Simulation summary

[PBEsol + Landauer transport] Ti at the Σ5 (210)[001] symmetric tilt grain boundary in fcc Rh, substituting for Rh, 3.1 solute atoms per nm² (remark: the same calculation in r2SCAN missed its lab check on pure metals' clean boundaries; may not be converged): specific resistance added to the clean boundary's = 0.166 fΩ m², specific resistance = 0.484 fΩ m², mean electron reflection probability = 53.1 %, Landauer conductance per area = 1.098 ×10¹⁵ S/m²
[r2SCAN + Landauer transport] B at the Σ19 symmetric tilt GB with boundary plane (116) and tilt axis [1-10] in bcc Mo, interstitially segregated, 3.27 solute atoms per square nanometre (remark: this method missed its lab check on pure metals' clean boundaries; may not be converged): specific resistance added to the clean boundary's = 0.047 fΩ m², specific resistance = 0.898 fΩ m², mean electron reflection probability = 52.6 %, Landauer conductance per area = 0.5861 ×10¹⁵ S/m²
[PBEsol + Landauer transport] S atom occupying a grain-boundary interstice in hcp Ru, asymmetric 70° boundary, (10 -6 -4 1)/(8 -6 -2 -9), site at rank 55 of 76 in descending stability according to a machine-learned interatomic potential, solute atoms per area 0.99 nm⁻² (remark: the same calculation in r2SCAN missed its lab check on pure metals' clean boundaries): specific resistance added to the clean boundary's = 0.121 fΩ m², specific resistance = 0.884 fΩ m², mean electron reflection probability (incident from the (10 -6 -4 1) grain) = 55.4 %, mean electron reflection probability (incident from the (8 -6 -2 -9) grain) = 60.8 %, Landauer conductance per area = 0.6578 ×10¹⁵ S/m²
[PBEsol + Landauer transport] interstitial O at the asymmetric 35.4° grain boundary (1 -4 1)/(-11 -4 5) (Σ27) in fcc Cu, site ranked 1 of 91 from the most stable by a learned potential, 1.23 solute atoms per nm² (remark: the same calculation in r2SCAN missed its lab check on pure metals' clean boundaries): specific resistance added to the clean boundary's = 0.143 fΩ m², specific resistance = 0.311 fΩ m², mean electron reflection probability = 26.1 %, Landauer conductance per area = 0.8382 ×10¹⁵ S/m²